Formula	Symmetry	System	Theory	Result
Zn4STe3	P3m1	-	DFT (r2SCAN)	effective mass of electrons 0.17 mₑ
Hf5TaAg2	P-4m2	+1.2% uniaxial strain along [001]	hybrid DFT (HSE06)	density of electronic states g(E) within roughly 0.2 eV on either side of the Fermi level 0.679 states/eV per atom; energy relative to the unstrained structure 1.924 meV per atom; σ (uniaxial, tension positive) 2.512 GPa
W12MoNb2Ta	Fmmm	at 12 GPa	DFT (r2SCAN)	density of electronic states g(E) within roughly 0.4 eV on either side of the Fermi level 0.393 states/eV per atom
TaLu2N3O	Immm	-	MACE-MPA-0 (machine-learned potential)	average volume per atom 13.2 Å³/atom
MoTi3Si4	Pmmm	+1.5% biaxial strain parallel to (001)	PET-MAD-S 1.6 (machine-learned potential)	average volume per atom 14.7 Å³/atom
CsIBr6	R-3	-	DD-r2SCANH	onset energy of strong light absorption (abs. coeff. 10/μm) 3.466 eV; optical reflectivity at a wavelength of 589 nm 17.45 %; 589 nm refractive index 2.435; extinction coefficient k at 589 nm 0.000; 193 nm refractive index 0.001; extinction coefficient k at 193 nm 0.879
CdLi4As2	R-3m	-	PET-OMAD-S (machine-learned potential)	average volume per atom 16.7 Å³/atom
BaLi4GeSi2	P4/mmm	-	BEEF-vdW	density of electronic states g(E) within roughly 0.2 eV on either side of the Fermi level 0.542 states/eV per atom
AgMg3Nb6	Amm2	-	PET-OMat-S (machine-learned potential)	K0 91 GPa
Fe4CoNi15	P4/mmm	-1% uniaxial strain along [110]	MEAM (force field)	average volume per atom 11.1 Å³/atom
K2NiF4-type calcium orthogermanate	-	-1.5% biaxial strain parallel to (001)	DFT (LDA)	effective mass of electrons 0.47 mₑ
Ru2P2SeS	P-1	57% unlike-species pairs, P-1 ordering	DFT (r2SCAN)	ΔE relative to the P-1 ordered structure (36% unlike pairs) 4.598 meV per atom